Computed values

InGa₅P₂Sb₄ in P3m1, (0001) in-plane biaxial strain of +1.5%; r²SCAN; lattice parameter a 4.275 Å; c-axis lattice parameter 20.88 Å; density ρ 5.088 g cm⁻³; average nearest-neighbor distance 2.555 Å; minimum first-shell distance around P 2.377 Å; maximum distance from P to its first-shell neighbors 2.561 Å
VHf3S4Te4 in P3m1, +2.4% shear strain between [11-20] and [0001]; rVV10; density of states within about 0.4 eV of the Fermi energy 0.417 states/eV per atom; spin polarization near E_F 35.42 %; highest spin magnetic moment among all atomic sites 1.384 μ_B; energy relative to the unstrained structure 0.328 meV/atom; shear stress τ 0.163 GPa
Pt₃SnSb₂ in Cmcm; SOGGA11; density of states within about 0.4 eV of the Fermi energy 0.428 states/eV per atom
F in Cmce, at p = 8 GPa; HSE06+D3; lattice parameter a 4.493 Å; b 3.038 Å; c-axis lattice parameter 6.213 Å; density ρ 2.977 g cm⁻³; average nearest-neighbor distance 1.385 Å; minimum first-shell distance around F 1.385 Å [measured: F2 (solid) at ambient pressure: density 1.9 g/cm³]
zinc-blende SiGe in F-43m, +2% uniaxial strain along [001]; r²SCAN; mean atomic volume 21.5 Å3/atom
Ta₅Re₃ in P4/mmm; HISS; mean atomic volume 16.5 Å3/atom
Pb3CdSe2Te2 in R-3m, -0.75% biaxial strain in the (11-20) plane; HSE06; calculated VBM–CBM gap 1.00 eV
MgCd₅ZnTe₇ in R3m, +1% strain applied along the [112̄0] axis; r²SCAN; mean transverse strain ε_trans -0.334 %
MgLaLuO₄ in Aem2, at p = 4 GPa; r²SCAN (remark: doubtful); hole effective mass m_h* harmonically averaged over directions 1.825 m_0
Sn₂GeZnO₄ in Pm; HSE06; effective mass of electrons 0.34 m_0
Pb₃O₄ in Pbam, under biaxial strain of +1% in the (001) plane, other dimensions fixed; PBEsol; effective mass of electrons 0.57 m_0
Hf₄Mo in R3̄m; r²SCAN; lattice parameter a 4.906 Å; c-axis lattice parameter 14.81 Å; density ρ 13.07 g cm⁻³; average nearest-neighbor distance 2.764 Å; minimum distance from Mo to any other atom 2.621 Å
Hf₂NbSe₆ in C2/m; rev-vdW-DF2; mean atomic volume 24.3 Å3/atom
V6ON5 in I4/mmm, on the lattice of Nb6ON5; SCAN; density of states within about 0.4 eV of the Fermi energy 0.632 states/eV per atom; spin polarization near E_F 7.96 %; highest spin magnetic moment among all atomic sites 1.533 μ_B
ScInPbCl₆ in P312, +0.5% strain applied along the [0001] axis; MACE-MPA-0 (machine-learned potential); mean atomic volume 34.0 Å3/atom
AgCuHgHfS₄ in I4̄; r²SCAN; ΔE_f -0.74 eV/atom
pyrite-type PtN₂, (001) in-plane biaxial strain of +0.8%; HSE06; effective mass of electrons 0.61 m_0
CdPb₄Te₂Se₃ in Cm; WC (remark: doubtful: it includes the strain energy of another functional's geometry); ΔE_f -0.46 eV/atom
BePbPSb in Cc, in the BeSnPSb lattice; HISS; calculated VBM–CBM gap 0.00 eV
VMnIr₂ in P4/mmm; PBEsol (remark: doubtful); isotropic aggregate V_P 5.773 km/s; S-wave velocity of the polycrystalline material 3.323 km/s; elastic-constant Debye temperature T_D 466.8 K
Hf2FeIr in P4/mmm; PBEsol+DMFT; calculated VBM–CBM gap 0.00 eV
Na2MnSiSe4 in P-4, +1% biaxial strain in the (100) plane; HSE12; calculated min. direct gap 3.332 eV; highest spin magnetic moment among all atomic sites 4.467 μ_B
ordered Mg₀.₅Zn₀.₅MoN₂ in P3̄m1; PBEsol; elastic-constant Debye temperature T_D 653.5 K
ScSeF in P6₃mc; HSE06 (remark: doubtful); hole effective mass m_h* harmonically averaged over directions 1.949 m_0
GeF₄ in C2/c, (010) in-plane biaxial strain of +2%; HSE06+D3; effective mass of electrons 0.74 m_0
TiNi₂ in Fd3̄m; EAM (force field); B_0 144 GPa
CsBrCl6 in C2/m; WC (remark: doubtful); effective mass of electrons 0.63 m_0
TiRu₆Si₅ in Cmmm; PBEsol; mean atomic volume 12.6 Å3/atom
Ti₄InN₂S in P6̄m2, (112̄0) in-plane biaxial strain of -2.4%; HSE06; mean atomic volume 12.6 Å3/atom
La4RhAg3 in Pmm2, -0.75% biaxial strain in the (100) plane; r²SCAN+D3(BJ); mean atomic volume 26.8 Å3/atom
CSe2 in R-3m; rVV10; C44 1.41 GPa
TaPd in R3̄m; vdW-DF3-opt1; B_0 212 GPa